| Formula | Functional | Ideal work of separation (W_sep) [J m-2] | Shortest interfacial contact distance [Å] | Work function of NbIr₃ minus that of NiB [eV] |
|---|---|---|---|---|
| Pm-3m NbIr3(100) on Cmcm NiB(110) | r2SCAN+rVV10 | 4.23 | 2.12 | 0.14 |